Simulation summary

Q: What does r2SCAN with HSE06 band edges give for the point defect N$_{\mathrm{S}}$ in silver thiophosphate (Ag$_3$PS$_4$) (Pmn2$_1$) (on the 2a site, fractional coordinates 0, 0.08, 0.6)?
A: The number of unpaired electrons per defect of charge +1 is 0.00, the number of unpaired electrons per defect of charge 0 is 1 and the number of unpaired electrons per defect of charge -1 is 0.00.